DFT results

| compound | symmetry | system | method | remark | result |
|---|---|---|---|---|---|
| uncoated Cu₂O(111) substrate | - | ordered monolayer of the sulfonic acid C10H5F17O3S (R-SO3H → RSO3* + H*, R = 1H,1H,2H,2H-perfluorodecyl, H* on a surface anion), 3.23 molecules/nm², 1 per cell | rev-vdW-DF2 | this kind of calculation missed its lab check; such changes were mostly too negative; a non-stoichiometric surface may be more stable; includes a rearrangement of the surface | Φ_coated − Φ_uncoated (step in E_vac at zero band bending) 0.42 eV |
| wurtzite gallium(III) nitride | - | gold atom occupying a gallium lattice site | DFT-HSE06 | - | zero-phonon line energy E_ZPL for capture of an electron by the defect with charge 0 1.67 eV; E_rel (e⁻ capture at q = 0) 0.41 eV; mean phonon energy ħω for electron capture at q = 0 68 meV; lower bound on the HR factor for electron capture at charge 0 6.0; configuration-coordinate crossing-point barrier for electron capture by the 0 charge state 0.96 eV; peak emission energy Eem for electron capture at charge 0 (if radiative) 1.26 eV |
| F dopant at the O site of amorphous In-Zn-O with cation ratio In:Zn = 1:2 | - | where the host O had bonds of 1.88 Å to Zn and 2.03 and 2.05 Å to In, Fermi level at the bottom of the conduction band, with respect to 1/2 F₂ and 1/2 O₂ | HSE06 (relaxed in HSE06) | a learned potential made the glass; not checked against measurements; one site in one model | energy required to form the defect in charge state +1 -0.83 eV; energy required to form the defect in charge state -1 0.00 eV |
| InGaZnO₄ in a low-density amorphous state at 4.75 g/cm³ | - | Ga atom (neighbours O at 1.83, 1.86 and 1.91 Å; nearest metal Ga at 3.18 Å; 2.68 Å from the defect) with the most spin in its sphere at an O vacancy holding one H (charge 0; as H on metal; the missing O was bonded to 2 Ga and 1 Zn; nearest metals Zn at 1.7 Å, Ga at 1.7 Å, Ga at 2.7 Å, Ga at 3.6 Å and In at 3.8 Å) | DFT-r2SCAN | a learned potential made the glass; it may ionize in a larger cell; this form is never the stable one in HSE06 | s-orbital spin population in the atom's PAW sphere 0.095 electrons; p-electron spin moment of the atom within its PAW sphere 0.076 electrons; d contribution to the atomic spin moment inside the PAW sphere 0.007 electrons |
| bare cubic TaN(100), distorted | - | surface Ta atom (bonded to 5 N, and to C of the adsorbate; 0.3 Å below the adsorbate-free surface's top heavy atom; one of 2 alike) beside intact adsorbed Mo(CO)6, coverage 0.65 per nm² | r2SCAN on r2SCAN+rVV10 geometries | the thin slab distorts; the surface is metastable, as it has a lower form | Bader atomic charge q(Ta) in the electronic ground state 1.90 e; Bader charge on Ta in the core-hole state, including the charge of the hole 1.41 e |
| the gas-phase ion-pair formation e⁻ + SiOF → SiO⁺ + F⁻ + e⁻ | - | - | B2GP-PLYP-D3(BJ)//ωB97X-D3(BJ) | not checked against measurements | thermochemical threshold at 0 K 11.84 eV |
| wurtzite ZnO | P63mc | Mg on Zn's site, in its lowest form at each charge | DFT-HSE06 | not checked against measurements | relaxation volume of the defect with charge 0 -0.3 Å3; biaxial strain coefficient of the formation energy, (001) plane, tensile strain positive, charge state q = 0 -3 meV/%; dE_f/dε (uniaxial stress ∥ [100], tensile ε > 0, q = 0) -1 meV/% |
| the reaction C2H4* → CH2CH* + H* on Sc/Si-terminated ScSi(010) (axes c < a < b) | - | - | rev-vdW-DF2 | - | C-H bond length in the transition state (breaking bond) 1.87 Å; transition-state imaginary-mode wavenumber with immobile slab atoms, sign dropped 718 cm⁻¹; transition-state net Bader charge of the adsorbate -1.19 e; ΔZPE‡ (forward) -0.15 eV |
| the reaction Sc(C2H5)Br2* + H* → ScBr2* + C2H6* on Al/Sc-terminated Al3Sc(111) | - | - | RPBE//rev-vdW-DF2 | this method puts whole depositions too far uphill | ΔE_rxn (species adsorbed separately) -0.35 eV |
| a-In–Ga–Zn–O with cation ratio In:Ga:Zn = 1:1:4 | - | In atom (with a share of the trapped electrons; neighbours O at 2.14, 2.15, 2.30 and 2.46 Å; nearest metal In at 2.79 Å; 4.9 Å from the defect) at interstitial H (charge -1; as a hydroxyl; nearest metals In at 2.5 Å, Zn at 2.7 Å, Zn at 2.7 Å, Zn at 2.7 Å and Zn at 2.7 Å) | DFT-r2SCAN | such values missed their lab check, which had only other elements; a learned potential made the glass; metals trap two of the electrons, and in HSE06 such forms are almost never as stable as charge +1; includes a lasting rearrangement of the glass | ¹¹⁵In C_Q 453 MHz; η (EFG) 0.72 |
| P–N bond in gas-phase PN | - | parent molecule: phosphorus mononitride | r2SCAN-D4//ωB97X-D3(BJ) | not checked against measurements | bond dissociation energy at 0 K 5.89 eV |
| silicon (100) surface in the 2×1 reconstruction with one hydrogen atom at each end of every dimer | - | etch step (*Si)2(*SiH)Si(NH2) + H2O(g) → (*Si)2Si(NH2)(OH) + *SiH2 (H2O breaking the Si-Si dimer bond), lateral cell size: 1.18 nm² | RPBE//r2SCAN+rVV10 | r2SCAN+rVV10 missed its lab check on barriers | energy barrier from the adsorbed reactants to the transition state 1.52 eV; barrier height relative to the separated reactants 1.50 eV; reverse activation energy 1.79 eV |
| cubic molybdenum (Mo) | Im-3m, no. 229 | Sb solute atom at an Mo lattice site, coherent TB on (112), | PBEsol on r2SCAN geometries | not checked against measurements | segregation energy at the site closest to the fault plane (negative = bound) -0.266 eV |
| (2×2)-O_hcp/Ru(0001) at θ_O = 0.25 | - | Cl atom (bonded to Al, and to Ru of the surface) of intact adsorbed AlCl3, surface coverage 0.99 nm⁻² | r2SCAN+rVV10 | - | d(Cl–Al) 2.25 Å; chlorine–ruthenium bond distance to the surface 2.49 Å; height relative to the topmost heavy atom of the surface before adsorption 1.3 Å |
| N-covered Rh(211) surface (atomic N adlayer) | - | periodic surface cell of 1.07 square nanometres | rev-vdW-DF2 | - | work function at a coverage of 7.5 per nm² 5.86 eV; q_Bader per adsorbate (average, 7.5 nm⁻²) -0.69 e |
| neutral Ne atom interacting with a neutral Sn atom in vacuum | - | unrestricted formalism, lowest electronic state obtained | scalar-relativistic r2SCAN | - | expectation value of the S² operator with the atoms 1.8 Å apart 2.01; expectation value of the S² operator with the atoms 2 Å apart 2.01; expectation value of the S² operator with the atoms 2.2 Å apart 2.01; expectation value of the S² operator with the atoms 2.4 Å apart 2.01; expectation value of the S² operator with the atoms 2.6 Å apart 2.01; expectation value of the S² operator with the atoms 2.8 Å apart 2.01 |
| wurtzite aluminium nitride | - | hafnium atom occupying an aluminum lattice site, charge +1, atom: N with 3 Al at 1.91 Å and 1 Hf at 2.05 Å, 2.0 Å from the defect | PBEsol ΔSCF on r2SCAN geometries | such values missed their lab check | N 1s XPS chemical shift relative to the defect-free host 0.75 eV |
| aqueous oxidation of the Si-P bond of SiH2(OH)-PH2 (a cluster model of phosphorus-doped silicon) by H2O2 | - | 3 additional explicit water molecules, 1 M etchant, stepwise oxidation, alternative to the lowest pathway found | LC-ωPBE-D3(BJ)/SMD//B3LYP-D4 | this method missed its lab check | Gibbs energy of activation at 25 °C taken as the largest increase from the reactants or any preceding minimum 145.2 kJ mol⁻¹ |
| δ-Ni2Si(010) / 4 atomic planes of hcp Ru(0001) / δ-Ni2Si(010) junction | - | stack listed bottom to top, 2:11:2 surface unit cells, maximum strain 2.3%, twist between close-packed rows of successive crystals 1° then 1° | r2SCAN + Landauer transport | this method missed its lab check on sharp joins of pure metals; an idealized interface | area-specific resistance 2.25 fΩ m²; mean electron reflection probability 59.8 %; areal Landauer conductance 0.2654 ×10¹⁵ S/m² |
| amorphous gallium zinc oxide with an atomic Ga:Zn ratio of 2:1 | - | Zn atom (bonded to 5 O; 3.19 Å from the defect) at an O vacancy (charge 0; the missing O was bonded to 3 Ga; nearest metals Ga at 1.4 Å, Ga at 1.6 Å, Ga at 2.3 Å, Zn at 3.2 Å and Ga at 3.3 Å) | LAK on r2SCAN geometries | such values missed their lab check; a learned potential made the glass | C_Q (e²qQ/h) of ⁶⁷Zn -21.8 MHz |
| InAl7N8 | Cm | Sb on Al's site, an ordered alloy, on the 2a site with 4 N neighbours at a mean 1.91 Å | DD-RSH-CAM | - | closest antimony–nitrogen distance, charge state -1 2.12 Å; magnitude of the Sb displacement from its lattice site for defect charge -1 0.31 Å; closest antimony–nitrogen distance, charge state -2 2.25 Å; magnitude of the Sb displacement from its lattice site for defect charge -2 0.36 Å |
| hexagonal wurtzite AlN having Ca on 6.25% of its cation sites and compensating vacancies on 2.08% of its N sites | - | σ = 0, single SQS configuration, Al₄₅Ca₃N₄₇ | r2SCAN+rVV10 | - | average volume per cation 21.43 Å3; axial ratio c/a 1.587; average internal structural parameter u 0.3880 |
| *CH₃C(O)CHCC → *CH₂C(O)CHCC + *H on CoSi₂(111) (Si-terminated) | - | - | harmonic transition-state theory on rev-vdW-DF2 | this method missed its lab check on barriers | log10 of the backward rate constant in site⁻¹ s⁻¹ at 300 °C and unit coverages 6.8 |
| gaseous Ru(mmp)2 | - | mmp: 1-methoxy-2-methyl-2-propoxo | ωB97M-V//PBE0-D3(BJ) | - | multiplicity of the most stable spin state 3 |
| diamond-cubic Ge | Fd-3m | vacancy of Ge, at the measured lattice, charge -1, spin 1/2, about Cs symmetry, nucleus: Ge with 4 Ge at 2.45 to 2.49 Å, 2.49 Å from the atom with the most spin, mean of 2 alike | PBEsol on HSE06 geometries | probably depends on the cell's size; sensitive to the k-mesh; rough, as it's sensitive to the k-mesh; the isotropic part lacks core polarization | isotropic ⁷³Ge hyperfine constant -7.40 MHz; anisotropic ⁷³Ge hyperfine coupling constant b (A∥ = a + 2b) -1.69 MHz |
| a-Al₂O₃ (7.2 OH/nm²) | - | F atom (bonded to Ti, and to Al of the surface) of intact adsorbed TiF4, surface coverage 0.90 nm⁻² | r2SCAN+rVV10 | one small patch, and a learned potential made the glass; the surface is metastable, as it has a lower form; partly dissociated, with a bond stretched by over 18%; a bond of the surface opens | d(F–Ti) 2.09 Å; fluorine–aluminum bond distance to the surface 1.79 Å; height relative to the topmost heavy atom of the surface before adsorption -0.2 Å |
| neutral Cr atom interacting with a neutral Rb atom in vacuum | - | zero of energy at infinitely separated atoms, lowest electronic state obtained | scalar-relativistic CCSD(T) | not checked against measurements | energy relative to the separated atoms at R = 1.5 Å 16.92 eV; energy relative to the separated atoms at R = 1.6 Å 11.53 eV; energy relative to the separated atoms at R = 1.8 Å 5.429 eV; energy relative to the separated atoms at R = 2 Å 2.569 eV |
| polar orthorhombic (Pca21) HfO2 with Ti on 6.25% of the cation sites | - | (111) film at 0% biaxial strain, one quasi-random Hf30Ti2O64 cell, single domain, axis 1 the long one and 3 along the polarization as counted from fluorite | DFT (LDA) | not checked against measurements | elastic stiffness constant C44 94 GPa; elastic stiffness constant C55 98 GPa; elastic stiffness constant C66 142 GPa |
| the aqueous equilibrium [La(H2O)9]³⁺ + C2H4O7P2⁴⁻ ⇌ [La(C2H4O7P2)(H2O)5]⁻ + 4 H2O | - | ligand, in any protonation state: 1-hydroxyethane-1,1-diphosphonate | r2SCAN-D4/SMD//B3LYP-D4 with 12 explicit outer waters | the same calculation in ωB97M-V/SMD missed its lab check; the method's mean absolute error on like measurements is 1.9 log units | log10 of the association constant at 25 °C 13.6 |
| gaseous C2F5CH=CH2 | - | name: 3,3,4,4,4-pentafluoro-1-butene | ωB97X-D3(BJ) | - | ZPE 1.920 eV |
| polar orthorhombic ZrO₂ (space group 29) with cation-site Gd at 6.25% and compensating O vacancies on 1.56% of the O sublattice | - | film orientation (001), biaxial strain +2%, one Zr₃₀Gd₂O₆₃ SQS, switching path: uniform, via Pbcm, oxygen through the cation planes | r2SCAN+rVV10 | - | mean displacement of the anion sublattice relative to the cation sublattice 0.758 Å; average effective charge carried by an anion during switching -2.06 e |
| orthorhombic titanium disilicide (TiSi₂) | Fddd, no. 70 | V_Si–S complex, S coordinated by 5 Ti and 7 Si, vacancy formation energy included, S from H₂S releasing H₂, removed Si referenced to elemental Si | r2SCAN+rVV10 on rescaled r2SCAN geometries | not checked against measurements | solution energy E_sol excluding zero-point energy -0.20 eV; ZPE-corrected solution energy (ZPE from r2SCAN) -0.29 eV |